Computed values

* zinc-blende SiC, substitutional Pt impurity at the C site, defects of charge +2 at 1 × 10²⁰ cm⁻³, no scattering by free electrons or holes: r2SCAN + T-matrix and Boltzmann transport (remark: this method missed its lab check on dopants that give free carriers; the defect's scattering is probably a little low) 300 K lattice thermal conductivity with phonon MFPs boundary-limited to 20 nm 29.5 W m-1 K-1, 300 K lattice thermal conductivity with phonon MFPs boundary-limited to 100 nm 65.0 W m-1 K-1, 300 K lattice thermal conductivity with phonon MFPs boundary-limited to 1000 nm 105 W m-1 K-1